Simulation summary

[r2SCAN+rVV10] O2 adsorbed on Ge(111)-(1×1)-Cl with monolayer Cl termination of the top Ge atoms, associative (non-dissociative) adsorption at 0.80 nm⁻²: shortest nonbonded distance from adsorbate O to surface Cl = 3.40 Å, largest change in O-O bond length on adsorption = 0.001 Å